formula  system  theory  remark  highest harmonic vibrational frequency of H [cm-1]  QB(H) [e]
one hydrogen atom at an oxygen vacancy site in amorphous InGaZnO4 with a low density of 4.75 g/cm³  charge +1, H coordinated by 2 In (1.82 Å, 2.11 Å), nearest-neighbour O of H at 2.71 Å  DFT (r2SCAN)  a learned potential made the glass; this method's wavenumbers just missed their lab check  1421  -0.41
an O vacancy holding one H in amorphous Ga-Zn oxide (Ga:Zn = 1:2)  charge +1, with H bonded to Ga at 1.68 Å, Zn at 1.75 Å, and 2.79 Å from the nearest O  DFT (r2SCAN)  a learned potential made the glass; this method's wavenumbers just missed their lab check  1547  -0.44
single H trapped at an O vacancy in amorphous Ga–Zn–O with an Ga:Zn cation ratio of 1:5  defect charge +1, H bridging Ga and Zn at 1.64 and 1.79 Å respectively, H to nearest O 2.73 Å  DFT (r2SCAN)  a learned potential made the glass; this method's wavenumbers just missed their lab check  1646  -0.44
single H trapped at an O vacancy in amorphous Ga–Zn–O with an Ga:Zn cation ratio of 1:1  charge +1, H coordinated by 2 Zn (1.68 Å, 1.75 Å), nearest-neighbour O of H at 2.79 Å  DFT (r2SCAN)  a learned potential made the glass; this method's wavenumbers just missed their lab check  1438  -0.44
an O vacancy holding one H in amorphous In-Zn oxide (In:Zn = 1:5)  charge -1, with H bonded to Zn at 1.63 Å, Zn at 1.78 Å, and 2.78 Å from the nearest O  DFT (r2SCAN)  a learned potential made the glass; this method's wavenumbers just missed their lab check  1524  -0.41
H_i in a-In-Ga-Zn-O (In:Ga:Zn = 2:1:3)  charge -1, with H bonded to Zn at 1.87 Å, In at 1.88 Å, Zn at 2.08 Å, Zn at 2.17 Å, and 2.35 Å from the nearest O  DFT (r2SCAN)  a learned potential made the glass; this method's wavenumbers just missed their lab check  1386  -0.47
H_i in a-In-Zn-O (In:Zn = 5:1)  charge -1, H coordinated by 2 In (1.93 Å, 2.33 Å), nearest-neighbour O of H at 2.63 Å  DFT (r2SCAN)  a learned potential made the glass; this method's wavenumbers just missed their lab check  1215  -0.50
H_i in a-Ga-Zn-O (Ga:Zn = 5:1)  charge -1, H coordinated to Ga at 1.55 Å, nearest-neighbour O of H at 2.56 Å  DFT (r2SCAN)  a learned potential made the glass; this method's wavenumbers just missed their lab check  1984  -0.41
O vacancy filled by one H in amorphous In2O3  charge -1, H coordinated by 2 In (1.84 Å, 2.18 Å), nearest-neighbour O of H at 2.68 Å  DFT (r2SCAN)  a learned potential made the glass; this method's wavenumbers just missed their lab check  1383  -0.47
H_i in a-In-Ga-O (In:Ga = 2:1)  charge -1, H coordinated to In at 1.77 Å, nearest-neighbour O of H at 2.49 Å  DFT (r2SCAN)  a learned potential made the glass; this method's wavenumbers just missed their lab check  1616  -0.41
an O vacancy holding one H in amorphous In-Ga-Zn oxide (In:Ga:Zn = 1:3:2)  charge -1, with H bonded to Zn at 1.86 Å, In at 1.89 Å, and 2.38 Å from the nearest O  DFT (r2SCAN)  a learned potential made the glass; this method's wavenumbers just missed their lab check  1346  -0.48
H_i in a-In-Ga-Zn-O (In:Ga:Zn = 3:2:1)  charge -1, H coordinated to Ga at 1.59 Å, nearest-neighbour O of H at 2.65 Å  DFT (r2SCAN)  a learned potential made the glass; this method's wavenumbers just missed their lab check  1754  -0.43